According to AFQMC on the volume (against r2SCAN), Ga₂MgGeN₄ (I-42m) has a correction by AFQMC to the volume of 0.6 %.
According to AFQMC on the volume (against r2SCAN), CaIrO3-type MgNaF₃ has a correction by AFQMC to the volume of 0.6 %.
According to AFQMC on the volume (against r2SCAN), alpha-MgLiP has a correction by AFQMC to the volume of -0.9 %.
At the AFQMC on the volume (against r2SCAN+rVV10) level, Ba₂PI (R-3m) shows a correction by AFQMC to the volume of -0.7 %.
According to AFQMC on the volume (against r2SCAN), Be₂SrN₂ (I4/mcm) has a correction by AFQMC to the volume of -0.2 %.
At the AFQMC on the volume (against r2SCAN) level, InAlB₂O₆ (R-3) shows a correction by AFQMC to the volume of -0.4 %.
According to AFQMC on the volume (against r2SCAN), AlLiNa₂F₆ (P2₁/c) has a correction by AFQMC to the volume of 0.5 %.